* Ge on Ga's site with added H near the interface of Al2O3 on GaN(0001), 3.5 Å inside GaN from interface 1, Al₂O₃/GaN on the (0001) Ga face: TASK (remark: one site in one model; shallow levels aren't counted; the passivant doesn't stay bonded at the defect; its depth differs with its charge) charge state with minimum formation energy at the GaN VBM 2 e, stable charge state at the CBM of GaN 0.00 e